Q: What does DD-r²SCANH give for orthorhombic CF$_{2}$ in Pnma?
A: The calculated band gap is 10.3 eV.

Q: What does r²SCANh give for triclinic AgBi$_{8}$Sc$_{7}$(BO$_{3}$)$_{16}$ in P$\bar{1}$?
A: The calculated band gap is 1.7 eV.

Task: estimate the DFT (r2SCAN) result for hexagonal CaHg$_{2}$O$_{2}$ in P6$_{3}$/mmc.
Answer: calculated band gap 1.6 eV

Task: estimate the hybrid DFT (HSE06) result for ThMo6S8 in R-3.
Answer: calculated band gap 1.4 eV

Task: estimate the hybrid DFT (HSE06) result for SbP3N6 in P-43m.
Answer: calculated band gap 4.1 eV

Q: What does hybrid DFT (HSE06) give for cubic SrSnSe$_{2}$ in Fd$\bar{3}$m?
A: The calculated band gap is 2.0 eV.

Q: What does hybrid DFT (HSE06) give for rhombohedral ZnSn(BO$_{3}$)$_{2}$ in R$\bar{3}$?
A: The calculated band gap is 5.1 eV.

Q: What does DFT (r2SCAN) give for cubic Tl$_{2}$Ti$_{2}$O$_{7}$ in Fd$\bar{3}$m?
A: The calculated band gap is 0.0 eV.

Q: What does hybrid DFT (HSE06) give for rhombohedral BaLaScZrO$_{6}$ in R3?
A: The calculated band gap is 5.7 eV.

Task: estimate the DFT (r2SCAN) result for WMn4Ge4 in I4/m.
Answer: calculated band gap 0.0 eV

Task: estimate the hybrid DFT (HSE06) result for Ge2NF in I-42d.
Answer: calculated band gap 0.0 eV

Task: estimate the DFT (r2SCAN) result for LaZnPO in P4/nmm.
Answer: calculated band gap 0.9 eV
In the lab, it shows a band gap of 1.5 eV (approximate).

Q: What does hybrid DFT (HSE06) give for orthorhombic B$_{3}$AsO$_{6}$ in P2$_{1}$2$_{1}$2$_{1}$?
A: The calculated band gap is 6.9 eV.

Q: What does r²SCAN+rVV10 give for monoclinic ordered Zr$_{1.5}$Ti$_{0.5}$In$_{2}$Si$_{3}$Te in Pm?
A: The calculated band gap is 0.0 eV.

Q: What does DFT-PBEsol give for tetragonal ScPt$_{4}$Zn$_{11}$ in P4/mmm?
A: The calculated band gap is 0.0 eV.

Task: estimate the hybrid DFT (HSE06) result for triclinic Rb$_{4}$Ba$_{4}$TiNb$_{2}$WO$_{15}$(O$_{2}$) in P1.
Answer: calculated band gap 5.0 eV